{"compound": "Al2GaIr2NiZr3 (010) surface", "space_group": "Amm2, orthorhombic", "system": "terminated by half a plane of Al over ZrNiGa", "method": "r²SCAN", "workfunction [eV]": 4.2}
{"compound": "LaNi2Si (lanthanum nickel silicide)", "space_group": "R-3m, rhombohedral", "system": "(10-14) surface, terminated by Ni over LaSi", "method": "r²SCAN", "direction-averaged surface stress (tensile positive) [N/m]": 1.6}
{"compound": "BaFGaO4Sr2", "space_group": "I4/mcm, tetragonal", "system": "oxygen vacancy (V_O)", "method": "DD-RSH-CAM", "remark": "further charges may be stable", "(+1/+2) level relative to the valence band maximum [eV]": 3.61, "(+1/+2) level's depth below the conduction band minimum [eV]": 3.81, "(0/+1) level relative to the valence band maximum [eV]": 4.08, "(0/+1) level's depth below the conduction band minimum [eV]": 3.35}
{"compound": "ordered CdTe0.75Se0.25", "space_group": "P-43m, cubic", "system": "cadmium diffusion via vacancies, ion charge: 2, path: the easiest", "method": "HSE06 on a learned potential's paths", "migration barrier [eV]": 0.95}
{"compound": "intermetallic YPtGa (100) surface", "space_group": "Pnma, orthorhombic", "system": "terminated by Y over Ga", "method": "r²SCAN", "direction-averaged surface stress (tensile positive) [N/m]": 0.8}
{"compound": "Ba2Nb2O7 (barium niobium oxide)", "space_group": "Cmc2_1, orthorhombic", "system": "oxygen interstitial (O_i)", "method": "r²SCAN with HSE06 band edges", "remark": "further charges may be stable", "(+1/+3) level relative to the valence band maximum [eV]": 1.33, "(+1/+3) level's depth below the conduction band minimum [eV]": 2.92, "(0/+1) level relative to the valence band maximum [eV]": 1.54, "(0/+1) level's depth below the conduction band minimum [eV]": 2.71, "(-2/0) level relative to the valence band maximum [eV]": 2.04, "(-2/0) level's depth below the conduction band minimum [eV]": 2.21}
{"compound": "Fe0.25Co0.75Sn2", "space_group": "I4/mcm, tetragonal", "system": "random alloy", "method": "r²SCAN", "atomic volume [Å3/atom]": 19}
{"compound": "scheelite-type O4VY", "space_group": "I4_1/a, tetragonal", "system": "yttrium interstitial (Y_i), in the growth that favours it most", "method": "r²SCAN with HSE06 band edges", "remark": "further charges may be stable", "energy of defect formation with the Fermi level at the gap centre [eV]": 2.56}
{"compound": "β-Ga2O3", "space_group": "C2/m", "system": "F on O's site next to interstitial H", "method": "r²SCAN", "(0/+2) level relative to the valence band maximum [eV]": 2.91}
{"compound": "As4GeS8 (100) surface", "space_group": "F-43m, cubic", "system": "terminated by As2S4 over Ge, from the bulk band edges", "method": "HSE06", "ionisation energy [eV]": 5.8}
{"compound": "Ba2FO3Sc", "space_group": "I4mm, tetragonal", "system": "scandium vacancy (V_Sc)", "method": "r²SCAN with HSE06 band edges", "(+2/+3) level relative to the valence band maximum [eV]": 0.52, "(+2/+3) level's depth below the conduction band minimum [eV]": 4.52, "(+1/+2) level relative to the valence band maximum [eV]": 0.74, "(+1/+2) level's depth below the conduction band minimum [eV]": 4.29, "(-3/-2) level relative to the valence band maximum [eV]": 1.92, "(-3/-2) level's depth below the conduction band minimum [eV]": 3.12}
{"compound": "Sc3In3ZrSe8 (scandium indium zirconium selenide)", "space_group": "R-3m, rhombohedral", "system": "scandium vacancy (V_Sc)", "method": "HSE06", "remark": "further charges may be stable", "(-1/0) level relative to the valence band maximum [eV]": 0.00, "(-1/0) level's depth below the conduction band minimum [eV]": 0.29, "(-2/-1) level relative to the valence band maximum [eV]": 0.01, "(-2/-1) level's depth below the conduction band minimum [eV]": 0.28, "(-3/-2) level relative to the valence band maximum [eV]": 0.03, "(-3/-2) level's depth below the conduction band minimum [eV]": 0.26}
{"compound": "BaNdGaO4 (barium neodymium gallium oxide)", "space_group": "P2_12_12_1, orthorhombic", "system": "neodymium vacancy (V_Nd)", "method": "r²SCAN with HSE06 band edges", "remark": "4f levels left out", "(+2/+3) level relative to the valence band maximum [eV]": 0.57, "(+2/+3) level's depth below the conduction band minimum [eV]": 4.90, "(+1/+2) level relative to the valence band maximum [eV]": 0.98, "(+1/+2) level's depth below the conduction band minimum [eV]": 4.50, "(0/+1) level relative to the valence band maximum [eV]": 1.03, "(0/+1) level's depth below the conduction band minimum [eV]": 4.44}
{"compound": "La7GdO12 (lanthanum gadolinium oxide)", "space_group": "I2_12_12_1, orthorhombic", "system": "(101) surface, terminated by La3GdO6 over O, from the bulk band edges", "method": "r²SCAN", "EA [eV]": 0.7}
{"compound": "Cu4P3Se4", "space_group": "P-1", "system": "(011) surface, ending in Se over Cu, from the bulk band edges", "method": "r²SCAN", "ionisation energy [eV]": 4.9}
{"compound": "dysprosium oxide", "space_group": "Ia-3", "system": "Sn-for-Dy substitution, site 8a at 0 0 0, in the growth that favours it most", "method": "r²SCAN with HSE06 band edges", "energy of formation for net charge +1 with the electron chemical potential at the VBM [eV]": -2.59, "energy of formation for net charge 0 with the electron chemical potential at the VBM [eV]": 1.76, "energy of formation for net charge -1 with the electron chemical potential at the VBM [eV]": 5.30}
{"compound": "SrPd2Sb2", "space_group": "P4/nmm", "system": "dilute Si solute", "method": "r²SCAN", "remark": "it replaces Sb", "dissolution energy at saturation [eV]": 0.46, "relaxation volume ΔV_rel [Å³ per solute atom]": -11.0}
{"compound": "As2F12Pd (01-2) surface", "space_group": "P-1, triclinic", "system": "terminated by 2 F over 4 F", "method": "r²SCAN+rVV10", "Pd magnetic moment (topmost sites, within atomic spheres) [μ_B]": 1.45}
{"compound": "MgBeSn2As4", "space_group": "I-4", "system": "Sm on Mg's site", "method": "HSE06", "remark": "4f levels left out", "(0/+1) level relative to the valence band maximum [eV]": 1.26, "(0/+1) level's depth below the conduction band minimum [eV]": 0.01}
{"compound": "ordered Hf0.5Ti0.5O2", "space_group": "P2/c, monoclinic", "system": "titanium-on-hafnium antisite defect (Ti_Hf)", "method": "r²SCAN with HSE06 band edges", "(-1/0) level relative to the valence band maximum [eV]": 3.61, "(-1/0) level's depth below the conduction band minimum [eV]": 1.22}
{"compound": "Ga4O8Si", "space_group": "C2/m, monoclinic", "system": "manganese replacing gallium (Mn_Ga), site 4i at 0.46 0 0.28", "method": "r²SCAN with HSE06 band edges", "remark": "further charges may be stable", "no-phonon line energy for electron trapping by the defect in charge state +1 [eV]": 2.57, "Franck–Condon relaxation energy on electron trapping by the +1 charge state [eV]": 1.25, "mean phonon energy ħω for electron capture at q = +1 [meV]": 85, "lower bound to the Huang-Rhys S factor for electron capture at a centre in charge state +1": 14.6, "classical CC-diagram barrier to nonradiative electron trapping by a defect of charge +1 [eV]": 0.35, "luminescence peak if a centre of charge +1 captures an electron radiatively [eV]": 1.32}
{"compound": "B2LaLiO6Rb2 (001) surface", "space_group": "P2_1/c, monoclinic", "system": "terminated by BO over Rb, from the bulk band edges", "method": "HSE06", "ionisation energy [eV]": 5.5}
{"compound": "HgCdTe2", "space_group": "Cm", "system": "(10-1) surface, ending in HgCdTe2 over HgCdTe2, from the bulk band edges", "method": "HSE06", "ionisation energy [eV]": 5.5}
{"compound": "Ca2TiO4 (calcium titanium oxide)", "space_group": "Pnma, orthorhombic", "system": "neutral oxygen vacancy (V_O), site 8d at 0.16 0.54 0.28, O-rich", "method": "r²SCAN", "defect formation energy [eV]": 6.5}
{"compound": "Bi6Cr2O15 (bismuth chromium oxide)", "space_group": "Ccc2, orthorhombic", "system": "neutral chromium vacancy (V_Cr), Cr-rich", "method": "r²SCAN", "defect formation energy [eV]": 9.8}
{"compound": "Fe0.5Pd1.5MnAl", "space_group": "I4/mmm, tetragonal", "system": "random alloy", "method": "r²SCAN", "average first-neighbour Fe–Fe interatomic distance [Å]": 2.96, "average Fe–Pd nearest-neighbor distance [Å]": 3.07, "average Fe–Mn nearest-neighbor distance [Å]": 2.59, "average Fe–Al nearest-neighbor distance [Å]": 2.61, "average first-neighbour Pd–Pd interatomic distance [Å]": 3.04, "average Pd–Mn nearest-neighbor distance [Å]": 2.66}
{"compound": "tetragonal O4TiZn2 (100) surface", "system": "terminated by half a plane of Zn over 2 O, from the bulk band edges", "method": "r²SCAN", "EA [eV]": 2.9}
{"compound": "intermetallic Ti2Co3Ga (10-10) surface", "space_group": "P-3m1, trigonal", "system": "terminated by TiCo2Ga over Ti2Co2", "method": "r²SCAN", "workfunction [eV]": 4.2}
{"compound": "Rb2WS4", "space_group": "Pnma", "system": "(101) surface, ending in 2 S over Rb, from the bulk band edges", "method": "HSE06", "EA [eV]": 3.2}
{"compound": "AcCl3 (actinium chloride)", "space_group": "P6_3/m, hexagonal", "system": "interstitial lithium (Li_i)", "method": "r²SCAN+rVV10 with HSE06 band edges", "remark": "further charges may be stable", "E_ZPL (hole capture, initial charge 0) [eV]": 5.82, "relaxation energy E_rel (hole capture, initial charge 0) [eV]": 1.02, "average phonon energy ⟨ħω⟩ for hole trapping at a defect of charge 0 [meV]": 19, "lower limit on the Huang–Rhys factor for hole capture by a center of charge 0": 53.8, "classical activation energy for non-radiative capture of a hole by the defect with charge 0 [eV]": 5.64, "emission maximum assuming radiative hole capture by a center of charge 0 [eV]": 4.80}
{"compound": "FInS4Sb2 (20-1) surface", "space_group": "C2/m, monoclinic", "system": "terminated by S over Sb, from the bulk band edges", "method": "HSE06", "EA [eV]": 3.8}
{"compound": "Bi3In5S12", "space_group": "C2/m", "system": "In vacancy, site 2c at 0 0 0.5, in the growth that favours it most", "method": "r²SCAN with HSE06 band edges", "remark": "further charges may be stable", "energy of defect formation with the Fermi level at the gap centre [eV]": 0.91}